DFT results

Crystal  Space group  Method  Second-order elastic constant C44 [GPa]  Second-order elastic constant C55 [GPa]  Second-order elastic constant C66 [GPa]
AlLa₂Te  Cmcm  r²SCAN+rVV10  17.6  63.2  20.0